Q: What does r2SCAN+rVV10 give for IrRuO$_4$ [I4$_1$md, #109]?
A: The E$_f$ is -1.1 eV/atom.

Task: estimate the DFT (PBEsol) result for a Zr$_2$Hf$_3$C$_5$(110) slab [I4/mmm, #139] (film thickness 9.3 Å).
Answer: work function φ 4.1 eV

Q: What does DFT (r2SCAN) give for a Cd atom occupying a Bi lattice site in tetragonal zircon BVO (sublattice concentration 1/6)?
A: The a-axis length is 7.230 Å, the cell parameter along the c axis is 6.417 Å, the mean dopant–neighbour distance over the 8 closest atoms is 2.443 Å and the relative change in mean atomic volume is -2.368 %.

Task: estimate the OFR2 result for a neutral Pd vacancy (next to 4 Al and 8 Pd) in MoPd6Al [P4/mmm] (32-atom cell, from the pure elements) (remark: doubtful: it includes the strain energy of another functional's geometry).
Answer: E$_f$ 1.7 eV